Computed values

Crystal  Symmetry  Case  Functional  Remark  Result
γ-Nb4N3  I4/mmm, #139  substitutional Se impurity at the N site (Se_N) (site 1 of 2), substituted fraction x = 1/15  SOGGA11  doubtful: it includes the strain energy of another functional's geometry  substitutional energy 4.21 eV
MnPd10  C2/m  (001) surface, 11.8 Å film  HSE06  -  density of electronic states g(E) within roughly 0.2 eV on either side of the Fermi level 0.468 states/eV per atom; spin polarization P close to the Fermi level -59.00 %; highest spin magnetic moment among all atomic sites 4.395 Bohr magnetons
MgAg2SiTe2S2  C2  -  PBEsol  -  electron effective mass m* 0.15 mₑ
Nb2CuO6  P-1, #2  (100)-oriented surface, film 3.6 angstroms in thickness  HSE06  not the ground state  specific surface energy 0.57 J/m²
Fe5Pt4Ni  Pmmm  -  optPBE-vdW  doubtful: it includes the strain energy of another functional's geometry  enthalpy of formation -0.15 eV atom⁻¹
CaPtPb2O6  Cmmm  -  r²SCAN+SOC  -  density of electronic states g(E) within roughly 0.4 eV on either side of the Fermi level 0.230 states/eV per atom
AlMnYS4  Imma, #74  substitutional Ga impurity at the Al site (Ga_Al), substituted fraction x = 1/4  HSE06  not the ground state  theoretical largest spacing between adjacent energy levels near the Fermi level 0.797 eV; theoretical electronic gap between occupied and empty levels 0.797 eV; total magnetic moment per cell 20 Bohr magnetons; highest spin magnetic moment among all atomic sites 4.583 Bohr magnetons
HfZr3P4  P3m1  neutral Zr vacancy (site 3 of 3), 32-atom cell, from the pure elements  PBEsol  -  ΔE_f 4.39 eV
Y4C2Te  R-3m, #166  (11-20)-oriented surface, film 3.7 angstroms in thickness  PET-MAD-S 1.6 (machine-learned potential)  -  specific surface energy 0.82 J/m²
TiBaO3  C2/m, #12  (001)-oriented surface, film 12.1 angstroms in thickness  rigid-ion Morse (force field)  -  specific surface energy 0.82 J/m²
SnGe  P63/mmc, #194  (0001)-oriented surface, 21.2-Å-thick slab passivated with hydrogen  LDA  doubtful  work function 4.52 eV
Hf3TiC2S2  P3m1  -  HSE12  -  density of electronic states g(E) within roughly 0.4 eV on either side of the Fermi level 0.173 states/eV per atom
Hf4Ti4C5  R3m  Mo substituting for Ti (3-fold site), 6.25% Mo  PBEsol  doubtful: the average over energy may be far from the value at the Fermi level itself, and can even change the other way  density of electronic states g(E) within roughly 0.4 eV on either side of the Fermi level 0.427 states/eV per atom
ScHg2RbTe4  I222, #23  -  HSE06  -  theoretical bandgap energy 2.06 eV
K2PbSeTe  P21/m  neutral Te-on-Se antisite, 40-atom cell, from the pure elements  r2SCAN  -  ΔE_f 0.48 eV
perovskite SrHfS3  Pnma  (100) surface, 14.1 Å film  r2SCAN  -  theoretical bandgap energy 2.05 eV
CoC14N2H18O5  Pm, #6  substitutional Cl impurity at the O site (Cl_O) (site 1 of 5), substituted fraction x = 1/5  DSH  doubtful  theoretical largest spacing between adjacent energy levels near the Fermi level 3.240 eV
ScTi4Rh5  P4/mmm  (101) surface, 11.7 Å film  r2SCAN  -  average distance from each atom to its closest neighbor 2.570 Å; distance between the top and bottom atomic planes of the slab 10.88 Å; shortest interatomic distance d_min 2.459 Å
TeSe2  R-3m, #166  isolated sheet, 5-layer  HSE06+D3  -  cleaving energy 0.23 J/m²
Al3PAsSb  C2221, #20  (110)-oriented surface, film 11.0 angstroms in thickness  PBEsol  -  electron affinity 4.41 eV
MnNbTaB4  Imm2, #44  substitutional Sn impurity at the Ta site (Sn_Ta), substituted fraction x = 1/5  HISS  -  density of electronic states g(E) within roughly 0.4 eV on either side of the Fermi level 0.189 states/eV per atom; spin polarization P close to the Fermi level 8.46 %; total magnetic moment per cell 14.52 Bohr magnetons; highest spin magnetic moment among all atomic sites 3.420 Bohr magnetons
CdZnMg2S3Se  P4/mmm, #123  -  PET-OMat-S (machine-learned potential)  -  atomic volume 19.3 Å³ per atom
Ta2NiO6  P42/mnm, #136  substitutional Sc impurity at the Ta site (Sc_Ta), substituted fraction x = 1/8  HSE06  doubtful: it includes the strain energy of another functional's geometry  substitutional energy 3.23 eV
Sn4BiTe5  I4/m  -  HSE06  -  density of electronic states g(E) within roughly 0.4 eV on either side of the Fermi level 0.375 states/eV per atom